Calculated properties

NaBa3RuO6 in R-3c
functional: r²SCAN
energy offset ΔE to the next same-spin valence band: 0.00 eV

monoclinic CrSr$_2$NaF$_8$ in P2$_1$/c, no. 14
functional: r2SCAN+U
energy offset ΔE to the next same-spin valence band: 0.00 eV
splitting between the highest spin-up and highest spin-down valence states: 1.92 eV

monoclinic MoCa$_2$K$_3$O$_6$ in C2/m, no. 12
functional: r2SCAN+U
energy offset ΔE to the next same-spin valence band: 1.61 eV

tetragonal NiCuRb$_2$Cl$_6$ in I4/mmm, no. 139
functional: r2SCAN+U
energy offset ΔE to the next same-spin valence band: 0.07 eV

monoclinic NpMnKTe$_3$ in P2$_1$/m, no. 11
functional: r2SCAN+rVV10
energy offset ΔE to the next same-spin valence band: 0.17 eV

orthorhombic AuGd$_4$LiO$_8$ in Cmmm, no. 65
functional: r²SCAN
energy offset ΔE to the next same-spin valence band: 0.12 eV

orthorhombic UGd$_2$Se$_5$ in Pnma, no. 62
functional: r²SCAN
energy offset ΔE to the next same-spin valence band: 0.21 eV

tetragonal FeGeMoO$_6$ in P4$_2$nm, no. 102
functional: r2SCAN+U
energy offset ΔE to the next same-spin valence band: 0.00 eV

Ca3EuZr4O12 in Pm
functional: r²SCAN
energy offset ΔE to the next same-spin valence band: 0.00 eV

trigonal PaNaRbBr$_6$ in P-31c, no. 163
functional: r2SCAN+rVV10
energy offset ΔE to the next same-spin valence band: 0.00 eV
splitting between the highest spin-up and highest spin-down valence states: 2.46 eV

monoclinic VSbP$_2$O$_8$ in P2$_1$/m, no. 11
functional: r2SCAN+U
energy offset ΔE to the next same-spin valence band: 0.22 eV

orthorhombic Mn$_4$Ac$_2$Ba$_2$O$_{11}$ in Cmmm, no. 65
functional: r2SCAN+U
energy offset ΔE to the next same-spin valence band: 0.00 eV